Simulation summary

According to r2SCAN+rVV10 on rev-vdW-DF2 geometries, an ordered monolayer of the carboxylic acid C12H24O2 (R-COOH → RCOO* + ½ H2, R = undecyl) on bare Co(0001) (4.76 molecules per nm², 1 per cell) (remark: this kind of calculation missed its lab check; such changes were mostly too negative) has a ΔWF upon coating of -1.54 eV.
At the HSE06 on r2SCAN geometries level, an O atom (neighbours Ga at 1.83 Å (which has 4 O), In at 2.12 Å (4 O), In at 2.18 Å (6 O); 4.22 Å from the defect) at an O vacancy holding one H (charge 0; as H on metal; the missing O was bonded to 1 In, 1 Ga and 1 Zn; nearest metals Zn at 1.9 Å, Ga at 1.9 Å, In at 2.2 Å, Ga at 3.3 Å and Ga at 3.8 Å) in amorphous In-Ga-Zn-O (In:Ga:Zn = 3:2:1) (remark: not checked against measurements; a learned potential made the glass; this form is never the stable one in HSE06) shows an isotropic component of the ¹⁷O hyperfine tensor of -84.0 MHz, an oxygen-17 principal hyperfine parameter A of smallest magnitude of -69.0 MHz, a ¹⁷O HFC tensor principal value of intermediate magnitude of -69.0 MHz and a ¹⁷O hyperfine coupling A$_{zz}$ (largest-magnitude principal value) of -114 MHz.
At the binary-encounter-Bethe (BEB) theory on Hartree-Fock orbitals with an ωB97M-V threshold level, gaseous HfHF3 (name: trifluorohydridohafnium) (remark: not checked against measurements; Hartree-Fock's electronic state may differ from DFT's) shows a rate coefficient for ionization by electron impact (Maxwell–Boltzmann distribution, k_BT_e = 2 eV) of 4.1e-17 m³/s, a rate coefficient for ionization by electron impact (Maxwell–Boltzmann distribution, k_BT_e = 3 eV) of 4.8e-16 m³/s, a rate coefficient for ionization by electron impact (Maxwell–Boltzmann distribution, k_BT_e = 5 eV) of 4.3e-15 m³/s and a rate coefficient for ionization by electron impact (Maxwell–Boltzmann distribution, k_BT_e = 10 eV) of 3e-14 m³/s.
According to PBEsol, layered hexagonal (held flat) Ga0.75Sc0.25N with In on 8.33% of the cation sites (stress-free, one quasi-random Ga32Sc12In4N48 cell) (remark: not checked against measurements) has an E − E$_{wz}$ of 241.8 meV per formula unit.
According to PBEsol + dilute-defect thermodynamics with r2SCAN vibrations, interstitial Al ($\mathrm{Al_{i}}$) in cubic rhodium aluminide in Pm$\bar{3}$m (Al–Rh dumbbell centred on a Rh lattice site, axis close to ⟨1-10⟩) (remark: not checked against measurements) has a log₁₀ of the thermal-equilibrium defect concentration per lattice site at 400 °C at exact stoichiometry of -53.9, a log10 of the equilibrium defect concentration per lattice site at 400 °C with 0.2 at.% excess Al of -47.9 and a log10 of the equilibrium defect concentration per lattice site at 400 °C with 0.2 at.% excess Rh of -59.8.
According to r2SCAN + T-matrix and Boltzmann transport, N at the C position ($\mathrm{N_{C}}$) in 3C-carborundum (1E20 defects/cc, defect charge +1, free-carrier scattering off) (remark: this method missed its lab check on dopants that give free carriers; the defect's scattering is probably a little low; the change in the bonds probably reaches beyond the atoms calculated) has a 300 K lattice thermal conductivity with phonon MFPs boundary-limited to 20 nm of 37.1 W/mK, a 300 K lattice thermal conductivity with phonon MFPs boundary-limited to 100 nm of 110 W/mK and a 300 K lattice thermal conductivity with phonon MFPs boundary-limited to 1000 nm of 266 W/mK.
At the optB86b-vdW level, a parallel bilayer of WSe2 in AbA BcB stacking (under a vertical pressure of 1 GPa, sites lettered from the bottom, anions in capitals) (remark: not checked against measurements) shows an electrostatic potential difference (vacuum above minus vacuum below) of -64.6 mV, an in-plane rigid-layer mode frequency of 17.3 1/cm, a LB mode frequency (rigid-layer approximation) of 30.0 1/cm, an energy separation of the two uppermost valence bands at the K point of 76 meV and a change in average atomic-site electrostatic potential from the bottom layer to the top layer of -62.3 mV.
At the HSE06 level, H in an interstitial position adjacent to H in an interstitial position ($\mathrm{H_{i}}$–$\mathrm{H_{i}}$) in rutile titania in P4$_2$/mnm (charge +1, spin 1/2, about C1 symmetry, nucleus: O with 3 Ti at 1.89 to 2.04 Å, 2.04 Å from the atom with the most spin) (remark: this charge is never the stable one) shows an integrated p spin density inside the atomic PAW sphere of -0.008 electrons.
At the r2SCAN molecular dynamics level, a PKA on the Si sublattice of cubic SiGe in F$\bar{4}$3m (single 9.95 eV recoil event, 4 Ge nearest neighbours, 144-atom supercell at 0 K, initial velocity ~3° from [$\bar{1}$$\bar{1}$$\bar{1}$] and 68° from the vector to one of those neighbours, aimed to miss the Ge atom 4.1 Å ahead by 2.1 Å) shows a kinetic energy of the primary knock-on atom at 415.33 fs of 0.01 eV.
At the ωB97M-V//ωB97X-D3(BJ) level, gaseous SnF2(OH)2 (name: difluorodihydroxotin) shows a contribution of tin 5s atomic orbitals to the molecular orbital holding the excess electron in the relaxed anion of 36 %, a contribution of tin 5p atomic orbitals to the molecular orbital holding the excess electron in the relaxed anion of 23 %, a contribution of fluorine 2p atomic orbitals to the molecular orbital holding the excess electron in the relaxed anion of 19 %, a contribution of oxygen 2p atomic orbitals to the molecular orbital holding the excess electron in the relaxed anion of 14 %, a fraction of the relaxed anion's excess-electron orbital outside the occupied free-atom shells of 6 % and a root-mean-square (RMS) radius of the orbital occupied by the extra electron in the geometry-optimized anion of 1.9 angstrom.
According to HSE06, interstitial O adjacent to Ti at the In position ($\mathrm{O_{i}}$–$\mathrm{Ti_{In}}$) in cubic indium sesquioxide (charge 0, spin 1/2, on the In site with 6 O at a mean 2.19 Å, about C1 symmetry, nucleus: In with 6 O at 2.13 to 2.21 Å, 2.15 Å from the atom with the most spin) (remark: this charge is never the stable one; the isotropic part lacks core polarization) has a principal ¹¹⁵In hyperfine coupling constant of smallest magnitude of -47.8 MHz, an indium-115 hyperfine tensor eigenvalue with the second-largest absolute value of -48.6 MHz and a largest-magnitude principal component of the indium-115 hyperfine interaction of -52.7 MHz.
According to r2SCAN+rVV10, the reaction In(CH3)3(g) + H* → In(CH3)2* + CH4(g) (exchange with a surface group; the molecule's C atom bonds to the surface group's H atom, and the rest of the molecule stays on the surface) at a surface P atom on In$_{0.5}$Ga$_{0.5}$P(001)-2×2:H (one hydrogen atom per dimer, 1.28 nm² surface cell) (remark: one random arrangement of the alloy) has a d(C–H) at the TS (bond formed) of 1.54 angstrom, a transition-state interatomic distance of the In–C bond broken in the reaction of 2.36 angstrom, a transition-state interatomic distance of the P–H bond broken in the reaction of 1.64 angstrom and a lower bound on the imaginary frequency of the transition state of 941 1/cm.
At the r²SCAN level, a Zn atom (bonded to 4 O; 3.95 Å from the defect) at an O vacancy holding one H (charge +1; as H on metal; the missing O was bonded to 2 In, 1 Ga and 1 Zn; nearest metals Zn at 2.1 Å, Ga at 2.2 Å, In at 2.6 Å, In at 2.7 Å and Ga at 3.3 Å) in low-density a-InGaZnO$_4$ (ρ = 4.75 g/cm³) (remark: such values missed their lab check; a learned potential made the glass) shows a C_Q (e²qQ/h) of ⁶⁷Zn of 32.0 MHz and a quadrupolar asymmetry of 0.18.
At the r2SCAN+rVV10 level, the reaction SiH3Cl(g) → SiH3* + Cl* (dissociative adsorption) at two bonded surface atoms (bare Si and bare Si) on hydrogen-passivated silicon (110) surface outside the reaction site (1.25 nm² slab cell) shows a TS distance between the two Si atoms that become bonded of 2.98 angstrom, a d(Cl–Si) at the TS (bond formed) of 2.33 angstrom, a transition-state interatomic distance of the Si–Cl bond broken in the reaction of 2.24 angstrom and a lower bound on the imaginary frequency of the transition state of 135 1/cm.
At the RPBE//r2SCAN+rVV10 level, the reaction NH3(g) + CH3* → NH2* + CH4(g) (exchange with a surface group; the molecule's H atom bonds to the surface group's C atom, and the rest of the molecule stays on the surface) at a surface Ga atom on (0001) surface of GaN, hydrogen-terminated away from the reaction site (0.75 ML H coverage, H on an adjacent Ga, 1.05 nm² surface cell) (remark: not checked against measurements) shows a surface reaction barrier from the adsorbed reactant, E$_{act}$ of 1.49 eV, a ΔE$_{TS}$ with reactants at infinite separation as reference of 0.36 eV and a reverse reaction barrier relative to the adsorbed product state of 0.39 eV.
At the r2SCAN+rVV10 level, tetragonal (P42/nmc) ZrO2 with Y on 12.5% of the cation sites and compensating vacancies on 3.12% of the O sites, with the dopants clustered on neighbouring sites (stress-free, Zr28Y4O62 cell) shows an effective coordination number of Y of 7.6, a mean bond length at Y sites of 2.319 angstrom, an effective coordination number of Zr of 6.8, a mean bond length at Zr sites of 2.158 angstrom, an effective coordination number of O of 3.5 and a mean bond length at O sites of 2.173 angstrom.